HISS gives Na2GeCl4 (space group Cmmm, No. 65) a theoretical band gap of 4.41 eV.
DFT (r2SCAN) gives InGa3S4Te2 (space group P1) an electron effective mass of 0.26 m_e.